Calculated properties

Crystal  Space group  Case  Theory  Remark  Result
alpha-quartz silicon dioxide  -  O-P pair (O_i–P_Si), net spin moment: 1 μB for charge 0, 0 μB for charge -1, metastable defect configuration for charge 0  r2SCAN meta-GGA  -  configuration coordinate displacement ΔQ for the 0/-1 transition 4.37 amu^½ Å; max. atomic displacement, 0/-1 0.63 Å
o-hafnium dioxide  Pca21  N-N pair (N_O–N_O), charge +1, at a 3-fold site of O, C1 symmetry, atom: the other of the defect's two N, with 1 N, 4 Hf and 2 O as neighbours  r2SCAN meta-GGA  -  single-atom spring constant k_max along the stiffest direction with all other atoms clamped 34.7 eV/Å²; intermediate principal value of the onsite force-constant tensor Φii (all other atoms clamped) 15.1 eV/Å²; lowest eigenvalue of the single-atom Hessian (all other atoms frozen) 9.15 eV/Å²
amorphous indium zinc oxide with an atomic In:Zn ratio of 1:5  -  O atom (bonded to 1 In and 3 Zn; to 1 In and 2 Zn without the defect; 3.57 Å from the defect) at an O vacancy (charge 0; the missing O was bonded to 2 In and 2 Zn; nearest metals Zn at 1.7 Å, In at 1.9 Å, In at 2.3 Å, Zn at 2.3 Å and Zn at 2.9 Å)  r2SCAN meta-GGA  not checked against measurements; a learned potential made the glass; it may ionize in a larger cell; with the core hole its sign may differ  initial-state O 1s core-level shift (CLS) from the mean O binding energy in the defect-free film -0.04 eV; O 1s binding energy shift without final-state effects, relative to the same atom in the absence of the defect 0.04 eV
first transition state for acid hydrolysis with H3O⁺ of the Si-Ge bond between SiH2(OH) and GeH3 in a SiGe cluster model, in water  -  3 further explicit waters, etchant at 1 mol/L, direct path with no adduct; at this point: Si-O forms, Si-Ge breaks and H transfer  ωB97M-V/SMD//B3LYP-D4  -  Wiberg bond index (WBI) for the Si-Ge bond to the departing group 0.23; IAO atomic charge at the Si centre 1.31 e; leaving Ge atom charge (IAO) -0.36 e; WBI(Si–O, forming) 0.66
exchange reaction SiF4(g) + GeH4(g) → SiHF3(g) + GeH3F(g)  -  -  r²SCAN-D4//ωB97X-D3(BJ)  not checked against measurements  enthalpy change from reactants to products at 298 K 93.8 kJ mol⁻¹
low-density amorphous InGaZnO4 (5.53 g/cm³)  -  Zn atom (bonded to 4 O; 3.24 Å from the defect) at an O vacancy with one H 3.2 Å away (charge -1; as H on metal; the missing O was bonded to 3 In and 1 Ga; the metals nearest to the vacant site are Zn at 1.4 Å, In at 1.8 Å, In at 2.3 Å, Ga at 3.0 Å and Ga at 3.5 Å)  r2SCAN meta-GGA  such values missed their lab check; a learned potential made the glass; metals trap two of the electrons, and in HSE06 such forms are almost never as stable as charge +1; includes a lasting rearrangement of the glass  ⁶⁷Zn quadrupole coupling constant (C_Q) -22.0 MHz; electric field gradient asymmetry parameter 0.27
monoclinic ZrO2  P21/c  Au on Zr's site, net spin 0 μB at charge -1 and 1 μB at charge -2  DD-r²SCAN  such values missed their lab check  vertical emission energy for radiative capture of an electron by the defect in charge state -1 1.02 eV; vertical electron photoionization energy of the defect in charge state -2 3.76 eV
Ruddlesden-Popper-type Sr5Ti4O13 with tin substituting for 2 of the titanium atoms in 2 formula units  -  lowest arrangement found, stress-free, space group Aea2  r²SCAN+rVV10  not checked against measurements; its symmetry isn't settled  mean strontium–ligand distance 2.704 Å; shortest Sr bond length 2.468 Å; ECoN(Sr) 10.0; Δr_max(Sr) from the ideal site 0.15 Å; mean titanium–ligand distance 1.957 Å; shortest Ti bond length 1.937 Å
O vacancy near the o-HfO2(100)/a-Al2O3 interface  -  depth 0.8 Å into o-HfO2 measured from interface 1, 1 Al + 2 Hf coordination  HSE06 hybrid DFT  one site in one model  net spin magnetic moment in charge state +2 0.00 μB; minimum Al-Hf distance across the vacancy (q = +2) 3.23 Å
transition state of the gas-phase protolysis Ir(EtCp)(CO)2 + CH3OH → Ir(CH3O)(CO)2 + EtCpH  -  singlet path; EtCpH: 1-ethylcyclopentadiene  ωB97X-D3(BJ)  -  r_Ir–C (breaking bond) 2.36 Å; order of the breaking iridium-carbon bond from Mayer analysis 0.72; r_H–O (breaking bond) 1.35 Å; order of the breaking hydrogen-oxygen bond from Mayer analysis 0.29; interatomic distance R(Ir-O) of the incipient bond 2.04 Å; Mayer bond order of the forming Ir-O bond 0.49
interstitial H near the interface of pseudomorphic Ge on Si(001)  -  7.3 Å into the Ge from interface 1, bonded to 2 Ge at charge +1, bonded to 1 Ge at charge -1  HSE06 hybrid DFT  one site in one model; a charge may be bound only by the small cell; this method missed its lab check  effective correlation energy U (negative for negative-U behavior), charge state 0 -0.50 eV
the reaction HCHO* → CH2* + O* on Ru(0001) precovered with 3.1 Me-amd per nm²  -  1.59 nm² cell, Me-amd: N,N'-dimethylacetamidinate  rev-vdW-DF2  not checked against measurements  reaction energy relative to isolated adsorbed species, without coadsorbate interactions -1.11 eV
4H-SiC  P63mc  Si on C's site next to interstitial O, 4H polytype, charge +1, spin 1/2, on the quasi-cubic site of C, about C1 symmetry, nucleus: C with 4 Si at 1.86 to 1.90 Å, 3.08 Å from the atom with the most spin, mean of 2 alike  r²SCAN on HSE06 geometries  this charge is never the stable one; in a test radical the isotropic part was over 25% off the all-electron value  ¹³C Fermi contact term a 14.7 MHz; anisotropic ¹³C HFC A_aniso (A∥ = A_iso + 2A_aniso) 2.98 MHz
aqueous-phase conversion of [Ge(OH)6]²⁻ to [Ge(C2H4O2)(OH)4]²⁻ with uptake of one C2H6O2 and release of 2 H2O  -  ligand, in any protonation state: ethylene glycol  PBE0-D3(BJ)/SMD//B3LYP-D4 with 12 explicit outer waters  not checked against measurements, and ωB97M-V/SMD's mean absolute error on binding constants is 2.5 log units  logarithm of the equilibrium constant (log_10 K) at 25 °C 4.5
zinc-blende gallium(III) arsenide  F-43m  Si-Si pair (Si_As–Si_As), ground-state structure at each charge state q  DD-r²SCAN  -  lowest principal value of the defect elastic dipole, q = -1, Fermi energy at the valence-band maximum (expansion positive) -5.1 eV; intermediate principal double-force moment of the defect (elastic dipole, positive = expansive), charge -1, Fermi level at the top of the valence band 1.1 eV; most positive principal value of the elastic dipole tensor for charge state -1, Fermi level pinned at the VBM (positive for an expansive defect) 1.9 eV
amorphous indium gallium oxide with an atomic In:Ga ratio of 1:5  -  O atom (bonded to 1 In and 2 Ga at 1.82 to 2.15 Å), pristine, quenched model 4  r2SCAN meta-GGA  such values missed their lab check; a learned potential made the glass  oxygen-17 quadrupolar coupling C_Q 6.10 MHz; electric field gradient asymmetry parameter 0.31
isolated Au adatom at a close-packed step of the Au(100) surface  -  -  RPBE  the same calculation in r2SCAN+rVV10 missed its lab check on barriers  upper-terrace diffusion barrier (hopping) 0.476 eV; diffusion barrier for hopping along the lower step edge 0.332 eV; Ea for step descent by hopping (initial state at the upper step edge) 0.509 eV; ES barrier for descent by hopping, E_saddle(step) − E_saddle(terrace) 0.002 eV; descent saddle-point energy for the exchange mechanism, relative to the upper-edge adsorption site 0.478 eV; ΔEES for the exchange mechanism, ETS(descent) − ETS(terrace) -0.028 eV
a single Cu adatom on Al(111)  -  -  transition-state theory on PBEsol with r²SCAN+rVV10's prefactor  the same calculation in r2SCAN+rVV10 missed its lab check on barriers; only a scale, as the barrier is under 3 kT  adatom hop rate per path along the easy diffusion direction at 25 °C 9.6e+11 s⁻¹; adatom hop rate per path along the easy diffusion direction at 100 °C 1.2e+12 s⁻¹; adatom hop rate per path along the easy diffusion direction at 250 °C 1.5e+12 s⁻¹; adatom hop rate per path along the easy diffusion direction at 400 °C 1.7e+12 s⁻¹
H adsorbed on clean GaN(10-10), coverage 4.1 nm⁻²  -  periodic surface cell, 0.99 nm² in area  HSE06//r²SCAN+rVV10  -  E_HOMO of the slab's top half (vs. vacuum level) -6.37 eV; CBM of the slab's upper half vs. vacuum -2.58 eV
GeSe in non-crystalline form  -  reaction Ge-Se + H2O → Ge-OH + H-Se of one molecule with one Ge-Se bond, single reaction site picked for a low TS: breaking bond 2.52 Å, first shell of attacked Ge 3 Se, first shell of leaving Se 2 Ge, angle at leaving atom 89°  transition-state theory on r²SCAN+rVV10  not checked against measurements; a learned potential made the glass; may be several orders of magnitude too high; the attacked bond doesn't fully break; a higher saddle may lie on the way; no tunnelling or back reaction  log₁₀ k (k in s⁻¹, from the reactant complex, 25 °C) -0.4; log10 per-bond rate (s⁻¹, equilibrated with 1 bar of gas, 25 °C) -1.7
the reaction ScCp3* → ScCp2* + (Cp)* on Sc/Si-terminated ScSi(010) (axes c < a < b)  -  -  harmonic transition-state theory on optB88-vdW//rev-vdW-DF2  the same calculation in rev-vdW-DF2 missed its lab check on barriers; an adsorbate's ring lies on the surface, and has nearly left its metal; only an estimate, as no saddle converged  log10 k_fwd (s⁻¹) at 200 °C 12.8; log10 k_fwd (s⁻¹) at 300 °C 12.9; log10 k_fwd (s⁻¹) at 400 °C 12.9
amorphous oxide with a metal composition of In:Ga:Zn = 2:3:1  -  In atom (bonded to 5 O; 3.86 Å from the defect) at an O vacancy holding one H (charge +1; as H on metal; the missing O was bonded to 2 In, 1 Ga and 1 Zn; nearest metals Ga at 2.1 Å, In at 2.2 Å, Zn at 2.3 Å, In at 2.9 Å and Ga at 3.5 Å)  r2SCAN meta-GGA  not checked against measurements; a learned potential made the glass; without the cell's charged background, about 0.2 eV higher per unit of positive charge; with the core hole its sign may differ  initial-state In 1s core-level shift (CLS) from the mean In binding energy in the defect-free film -0.23 eV; In 1s binding energy shift without final-state effects, relative to the same atom in the absence of the defect -0.04 eV
the reaction MoO2I* → MoO2* + I* on Mo/Si-terminated tetragonal MoSi2(110)  -  -  optB88-vdW//rev-vdW-DF2  this method puts whole depositions too far uphill  reaction energy relative to isolated adsorbed species, without coadsorbate interactions 0.15 eV
H interstitial at Si3N4/polar Al0.25Ga0.75N interfaces  -  interface 2: Si3N4 on N-face Al0.25Ga0.75N(000-1), distance into amorphous Si3N4: 0.1 Å, coordination at charge +1: 1 N, at charge -1: 1 Si  r2SCAN meta-GGA  one site in one model; shallow levels aren't counted  charge state stable throughout the band gap of Al0.25Ga0.75N 1 e
bare Mo(110) surface  -  band of the antisymmetric W-F stretch of F bonded to Mo and W (the higher in wavenumber of 2 such; one mode per cell) at the reacting site before the step WF4* → WF3* + F* (earlier: WF6 dissociates at its bond to F, then the fragment gives F to the face), computational cell 1.1 nm² in area  GGA-PBEsol  such values missed their lab check in r2SCAN+rVV10  harmonic normal-mode frequency 517 cm-1
perovskite CaTiO3 with 6 Sr for Ca and 6 Zr for Ti in 8 formula units  -  one quasi-random cell, stress-free, space group P1  r²SCAN+rVV10  not checked against measurements  ECoN(Sr) 8.5; Δr_max(Sr) from the ideal site 0.24 Å; mean zirconium–ligand distance 2.088 Å; shortest Zr bond length 2.044 Å; ECoN(Zr) 6; Δr_max(Zr) from the ideal site 0.07 Å
CuAu-ordered Ga0.5Al0.5As  -  Rh incorporated on the Al sublattice (Rh_Al), ordered phase of the alloy  DD-RSH-CAM  less sure for a partly filled d or f shell; a charge may not be stable  E(2+/+) - E_VBM 0.17 eV; E_CBM - E(2+/+) 1.85 eV; E(-/2-) - E_VBM 1.84 eV; E_CBM - E(-/2-) 0.17 eV
gaseous GaH(OMe)2  -  name: hydridodimethoxogallium  G0W0@ωB97X-D3(BJ)//ωB97X-D3(BJ)  not checked against measurements  EB of occupied level 2 (numbered from the HOMO, degenerate levels grouped) 10.7 eV; EB of occupied level 3 (numbered from the HOMO, degenerate levels grouped) 10.9 eV; EB of occupied level 4 (numbered from the HOMO, degenerate levels grouped) 11.2 eV; EB of occupied level 5 (numbered from the HOMO, degenerate levels grouped) 13.2 eV; EB of occupied level 6 (numbered from the HOMO, degenerate levels grouped) 14.6 eV; EB of occupied level 7 (numbered from the HOMO, degenerate levels grouped) 15.0 eV
amorphous indium zinc oxide with an atomic In:Zn ratio of 1:2  -  O atom (neighbours Zn at 1.87 Å (which has 3 O), Zn at 1.99 Å (4 O), Zn at 2.00 Å (4 O), Zn at 2.03 Å (4 O); 2.8 Å from the defect) at an O vacancy (charge +2; the missing O was bonded to 1 In and 3 Zn; nearest metals Zn at 1.6 Å, Zn at 2.2 Å, Zn at 2.2 Å, In at 3.2 Å and In at 3.3 Å), smeared by 1 eV, energy axis anchored to the peak position measured for ZnO  LAK with a full core hole on r²SCAN geometries  such values missed their lab check; a learned potential made the glass; includes a lasting rearrangement of the glass  O K-edge onset energy (σ = 0.25 Mb) 532.06 eV; E_centroid (O K-edge XAS, 528–548 eV) 538.53 eV; photon energy of the 1st of 4 absorption maxima at the oxygen K edge 533.9 eV; absorption peak position E_peak at the O K edge (peak 2 of 4) 536.9 eV; O K-edge absorption peak energy (3rd of 4 peaks) 542.4 eV; E_peak (O K-edge XAS, peak 4 of 4) 547.3 eV
Si0.5Ge0.5(001)/SiO2 interface with Si0.5Ge0.5 pseudomorphically strained to Si  -  Si dangling bond (backed by two Si and one Ge, a centre of the Pb family) near the interface, 0.9 Å into the Si0.5Ge0.5 from interface 1, total charge 0, reaction: Si-F + H2O → Si-OH + HF  r²SCAN + transition-state theory with a kT/h prefactor  one path at one site in one model; not checked against measurements  log10 k_−1 (k_−1 in s⁻¹, reverse step, ZPE-corrected) at 125 °C 1.9; log10 k_−1 (k_−1 in s⁻¹, reverse step, ZPE-corrected) at 400 °C 6.6
pristine (100) facet of TiN  -  one impact of a neutral 50 eV Ar atom, at normal incidence, lateral offsets 0.63 Å from N at the top and 1.49 Å from Ti 0.2 Å down from the top, surface at 0 K, at F_max on the projectile  r²SCAN+rVV10 on r²SCAN geometries  not checked against measurements; one trajectory, not a mean  P.E. w.r.t. the resting slab and a non-interacting projectile 22.36 eV
Al(CH3CH(CH2)CH3)2Cl* → Al(CH3CH(CH2)CH3)2* + Cl* on the Al/Cu-terminated η2-CuAl(001) surface (axis setting b < c < a)  -  -  rev-vdW-DF2  -  dTS(Al-Cl), breaking bond 4.54 Å; rigid-slab imaginary frequency at the first-order saddle point, given as a positive number 17 cm-1; q_Bader(ads) at the TS -0.50 e; ZPVE correction to the forward barrier height -0.02 eV